1. amorphous In-Ga-Zn-O (In:Ga:Zn = 3:1:1), O atom (bonded to 1 In, 1 Ga and 1 Zn; 2.98 Å from the defect) at an O vacancy holding two H (charge +2; as one H on metal and a hydroxyl; the missing O was bonded to 3 In; nearest metals In at 1.8 Å, In at 2.5 Å, In at 2.7 Å, Zn at 3.3 Å and In at 3.5 Å): r²SCAN (remark: such values missed their lab check; a learned potential made the glass) ¹⁷O quadrupole coupling C_Q (eQV_zz/h) 3.13 MHz, electric field gradient asymmetry parameter 0.58
2. α-Al2O3 in R-3c, Si on Al's site next to a vacancy of O, charge 0, spin 1/2, about C1 symmetry, nucleus: O with 3 Al at 1.81 to 1.90 Å, 2.2 Å from the atom with the most spin: HSE (remark: this charge is never the stable one) isotropic ¹⁷O hyperfine constant A$_{iso}$ -47.2 MHz, ¹⁷O anisotropic hfi parameter (A∥ − a)/2 -6.83 MHz, quadrupolar coupling constant χ of oxygen-17 2.11 MHz, asymmetry parameter η 0.51, spin density integrated over the atom's Voronoi cell 0.044 electrons, local s-channel spin population (PAW-sphere projection) 0.005 electrons
3. the aqueous conversion of [In(CH2N5)(CH3N5)(OH)(H2O)3]⁺ (octahedral, singlet, ligand bound by 2 ring N, protonated at ring N) to [In(CH3N5)2(OH)2(H2O)]⁺ (trigonal bipyramidal, singlet, ligand bound by 2 ring N, protonated at ring N ×2), balanced by liquid water; ligand, in any protonation state: 5-aminotetrazolate: LC-ωPBE-D3(BJ)/SMD//B3LYP-D4 with no outer waters (remark: not checked against measurements) standard Gibbs energy change at 25 °C -0.3 kJ/mol
4. an O vacancy with added N near the interface of monoclinic HfO2(001) on amorphous SiO2, 0.2 Å into the monoclinic HfO2 from interface 1: r²SCAN (remark: one site in one model; the defect moves or rebonds away from this site; not checked against measurements) binding energy (positive if bound) relative to a free N atom (Fermi level at mid-gap of monoclinic HfO2) 4.26 eV
5. reaction 9/2 Mo3Si(s) + Mo(PF3)6(g) → 17/4 Mo3P(s) + 7/4 MoP(s) + 9/2 SiF4(g): rev-vdW-DF2 (remark: this method missed its lab check, putting depositions too far uphill) ΔE$_{el}$ for the reaction -14.88 eV, Gibbs free energy of reaction at 200 °C and 1 bar partial pressure of each gas -17.51 eV, Gibbs free energy of reaction at 300 °C and 1 bar partial pressure of each gas -18.01 eV, Gibbs free energy of reaction at 400 °C and 1 bar partial pressure of each gas -18.50 eV
6. chlorine interstitial (Cl_i) in amorphous In-Zn oxide with In:Zn = 1:3, at a site where it rests at charge -1 as a chloride ion, with Cl bonded to Zn at 2.51 Å, Zn at 2.53 Å, In at 2.71 Å, Zn at 2.75 Å, Fermi level at the conduction band minimum, against ½Cl2: HSE (remark: a learned potential made the glass; not checked against measurements; one site in one model) formation energy at charge -1 -0.35 eV
7. P-4m2 phase of Si$_3$Ge with indium substituted for 1.04% of its silicon atoms (3.8×10²⁰ dopants per cm³), ordered alloy, periodic array of neutral dopants, site beside 2 Si and 2 Ge, at the undoped r2SCAN lattice, site symmetry mm2: r²SCAN (remark: not checked against measurements; another form is close in energy, and other methods may prefer it) lattice strain parallel to c on releasing the cell constraint 0.183 %, strain normal to the c axis if the cell were allowed to relax 0.135 %, linear lattice strain per unit dopant concentration 4.00 Å³, theoretical E$_g$(strained) − E$_g$(unstrained) for the dopant-induced lattice strain alone 0.008 eV
8. the reaction TiF* → Ti* + F* on Al-terminated Al3Ti(110): harmonic transition-state theory on RPBE//rev-vdW-DF2 decadic logarithm of the forward rate coefficient in s⁻¹ at 200 °C -0.7, decadic logarithm of the forward rate coefficient in s⁻¹ at 300 °C 1.6, decadic logarithm of the forward rate coefficient in s⁻¹ at 400 °C 3.2, lg(k$_{rev}$/s⁻¹) at 300 °C, site-normalised, unit coverages 11.3
9. Si(110) surface with all other sites capped by H, band of the antisymmetric deformation of GeH3 bonded to Si (2 modes per cell) at the reacting site after the step GeH4(g) → GeH3* + H* (at two bonded surface atoms (bare Si and bare Si)), slab model with a cell area of 1.3 nm²: rev-vdW-DF2 (remark: not checked against measurements; the product may have lower forms) per-cell infrared absorption intensity for light polarized normal to the surface 2.1 km/mol
10. B1-structure AlN with O at an anion-site fraction of 12.5% and charge-compensating cation vacancies at a cation-site fraction of 4.17%, fully relaxed Al$_{46}$N$_{42}$O$_6$ supercell: GGA-PBEsol (remark: the same calculation in HSE06 missed its lab check) theoretical band gap E$_g$ (counting any defect levels) 4.48 eV
11. Cl adatom on Ru(0001) precovered with 11.8 O atoms per nm², periodic surface cell of 1.02 square nanometres: rev-vdW-DF2 minimum adsorbate–surface Cl–Ru distance 2.42 Å
12. H$_3$O⁺-assisted hydrolysis of Si(NH$_2$)$_3$–NHCH$_3$ (a cluster mimicking SiCN) at the Si–N bond in water, with 3 extra explicit water molecules and 1 M etchant, via an associative route: LC-ωPBE-D3(BJ)/SMD//B3LYP-D4 (remark: this method missed its lab check) ΔG$_{PC}$ relative to isolated reactants (T = 25 °C) -136.9 kJ/mol
13. (dimethylamino)silane on clean Cu(100), molecular adsorbate, areal density 0.99 nm⁻²: r²SCAN+rVV10 surface deformation energy 0.16 eV, deformation energy of the adsorbate 2.34 eV, interaction energy between the distorted adsorbate and distorted surface -4.00 eV, E$_{ads}$,nl (nonlocal dispersion part of the adsorption energy) -0.52 eV
14. amorphous InGaZnO$_4$, In atom (bonded to 5 O; 3.50 Å from the defect) at interstitial H (charge -1; as a hydroxyl; nearest metals Ga at 2.4 Å, Ga at 2.6 Å, Zn at 2.9 Å, In at 2.9 Å and Zn at 3.0 Å): LAK on r²SCAN geometries (remark: such values missed their lab check, which had only other elements; a learned potential made the glass; it may ionize in a larger cell; metals trap two of the electrons, and in HSE06 such forms are almost never as stable as charge +1; includes a lasting rearrangement of the glass) ¹¹⁵In nuclear quadrupole coupling constant (C_Q) 75 MHz
15. MoO$_2$Cl$_2$ on CH$_3$/Mo(110) at a precoverage of 7.1 CH$_3$/nm², periodic surface cell of 1.12 square nanometres: rev-vdW-DF2 shortest Mo-Mo bond length at the adsorbate/surface interface 2.56 Å, minimum adsorbate–surface Cl–Mo distance 2.65 Å, minimum adsorbate–surface O–Mo distance 2.05 Å, longest Mo-Cl bond length in the adsorbate 2.43 Å, longest Mo-O bond length in the adsorbate 2.13 Å
16. OH-terminated amorphous SiO$_2$ (4.1 OH nm⁻²), reaction O-H* + HfCp(OMe)3 → O-Hf(C5H5)(OMe)2* + MeOH (HfCp(OMe)3 = (cyclopentadienyl)trimethoxohafnium) at a full inhibitor layer of bis(dimethylamino)dimethylsilane (bound by SiMe2(NMe2)2 + H* → SiC4H12N* + C2H7N; 2.1 per nm²), less one molecule per cell,, lateral cell area 1.45 nm², under 10 Pa of gas: transition-state theory on rev-vdW-DF2//r²SCAN+rVV10 (remark: not checked against measurements; one patch of a glass that a learned potential made; the reference layer relaxed to a lower form; the slab has a lower form; with estimated vibrations) base-10 logarithm of the per-site net rate in s⁻¹ at 150 °C, assuming no competing reactions -0.7, base-10 logarithm of the per-site net rate in s⁻¹ at 250 °C, assuming no competing reactions -1.6, base-10 logarithm of the per-site net rate in s⁻¹ at 350 °C, assuming no competing reactions -2.2
17. polar dissociation of an isolated GeH$_2$(CO) molecule to GeH(CO)⁺ and H⁻ by electron impact: r²SCAN-D4//ωB97X-D3(BJ) (remark: not checked against measurements) E$_{th}$ (thermochemical, 0 K) 10.07 eV
18. formation of MoCl* and Cl* from MoCl$_2$* on the Mo/N-terminated β-Mo$_2$N(001) slab: RPBE//rev-vdW-DF2 (remark: this method puts whole depositions too far uphill) reaction energy with each species adsorbed separately 0.18 eV
19. clean (110) facet of W, reaction Hf(MeCp)2Me(OMe) → C14H19HfO* + H* (by C-H scission; Hf(MeCp)2Me(OMe) = methoxo(methyl)bis(methylcyclopentadienyl)hafnium) at a full inhibitor layer of acetic acid (bound by AcOH → C2H3O2* + ½ H2; 7.4 per nm²), 1.48 nm² periodic slab model: optB88-vdW//r²SCAN+rVV10 (remark: not checked against measurements; from a constrained structure, not a true saddle; its electronic state is in doubt; the inhibitors move aside, over an unknown barrier) activation energy from the adsorbed state 5.05 eV
20. β-Si$_3$N$_4$(0001) with NH$_2$ and NH coverages of 6.0 and 6.0 nm⁻², band of the rock of NH2 bonded to Si (one mode per cell) at the reacting site after the step N-H* + SiMe3Cl → N-SiMe2Cl* + CH4, slab model with a cell area of 1.5 nm²: HSE06-D3(BJ) (remark: not checked against measurements; the product may have lower forms; less sure, as it couples to atoms that were held) per-cell infrared absorption intensity for light polarized normal to the surface 3.5 km/mol
21. 4H-silicon carbide in No. 186, complex formed by As incorporated on the Si sublattice and a vacant Si site, 4H polytype, charge -1, spin 1, on the quasi-cubic site of Si and the quasi-cubic site of Si, about C1 symmetry, nucleus: C with 3 Si at 1.83 to 1.84 Å, with the most spin: HSE isotropic HFCC for ¹³C 60.8 MHz, dipolar ¹³C hyperfine coupling constant T (A∥ = a$_{iso}$ + 2T) 29.2 MHz, spin density integrated over the atom's Voronoi cell 0.678 electrons, local s-channel spin population (PAW-sphere projection) 0.028 electrons, p-orbital spin population in the atom's PAW sphere 0.334 electrons
22. native oxide of molybdenum, modeled as amorphous MoO$_3$ with 4.1 OH per nm², reaction O-H* + Ru(tmm)(CO)3 → O-Ru(CO)3(tmm·H)* (Ru(tmm)(CO)3 = tricarbonyl(trimethylenemethane)ruthenium) at a full inhibitor layer of 3-hexyne (bound by hexyne + H* → C6H11*; 2.7 per nm²), 1.46 nm² periodic slab model: optB88-vdW//r²SCAN+rVV10 (remark: not checked against measurements; a structure isn't fully relaxed; from a constrained structure, not a true saddle; one patch of a glass that a learned potential made) saddle-point energy relative to the isolated reactants 1.37 eV, activation energy from the adsorbed state 2.08 eV, ΔE$_{TS}$ = E$_{TS}$(with inhibitor) − E$_{TS}$(without inhibitor), best site on each surface 1.38 eV
23. an N vacancy near the interface of SiO2 on Si3N4, 4.6 Å into the amorphous Si3N4 from interface 1, at a site bonded to 3 Si: HSE (remark: one site in one model; the glass itself may hold the carrier; not converged with the cell's size; this method missed its lab check; includes rebonding) E − E$_V$ of amorphous Si$_3$N$_4$ for the vertical +2 → +1 transition 2.07 eV, energy gained by relaxing the defect in charge state +1 from the geometry of charge state +2 1.80 eV, 1D configuration coordinate offset ΔQ, charge states +2/+1 2.9 amu^½ Å
24. a-InGaO (In:Ga = 1:1), O atom (bonded to 2 In and 2 Ga; 2.80 Å from the defect) at interstitial H (charge -1; as H on metal; nearest metals Ga at 1.6 Å, Ga at 2.0 Å, Ga at 2.8 Å, In at 3.2 Å and In at 3.2 Å): r²SCAN (remark: not checked against measurements; a learned potential made the glass; usually not the lowest form at this charge; without the cell's charged background, about 0.2 eV higher per unit of positive charge; with the core hole its sign may differ) initial-state chemical shift of the O 1s binding energy from its mean in the defect-free film -0.18 eV, initial-state contribution to the O 1s binding energy shift, referenced to the same atom with no defect present -0.29 eV